Computed values

Q: What does HSE06 give for Cs₂LiCoC₆N₆ (Fm3̄m)?
A: The lattice constant a is 10.53 Å, the density is 2.773 g/cm³ and the mean distance to the nearest neighbour is 1.596 Å.

Task: estimate the GGA-PBEsol result for ordered GaP₀.₅As₀.₃₇₅Sb₀.₁₂₅ (P3m1) (+1% uniaxial deformation along [112̄0]).
Answer: volume 22.1 Å³ per atom

Q: What does HSE06+D3(BJ) give for CI3F (Pnma) (at 6 GPa) (remark: doubtful)?
A: The mean electron mass is 1.14 electron masses.

Task: estimate the r2SCAN+SOC result for MnIrCoGe (F-43m).
Answer: net moment 1.25 μB per atom

Task: estimate the HSE06 result for Ag5SbO4Se (P4/nmm).
Answer: calculated band gap 0.80 eV

Task: estimate the LDA result for cubic perovskite BaVO₃ (uniaxially strained by +3% along [111], zero transverse strain) (remark: doubtful).
Answer: largest spin moment on one atom 0.000 μB

Q: What does HSE06 give for URhAl (P6̄2m) (+0.75% uniaxial deformation along [0001])?
A: The density of states within about 0.2 eV of the Fermi level is 0.469 states/eV per atom, the spin polarisation near the Fermi level is 10.00 % and the largest spin moment on one atom is 1.983 μB.
In experiments on unstrained URhAl (ZrNiAl type, P-62m), the ordered moment is 0.94 μB (for U, polarized neutron diffraction).

Q: What does r²SCAN give for CsYbO₂ (R3̄m)?
A: The mean electron mass is 0.45 electron masses.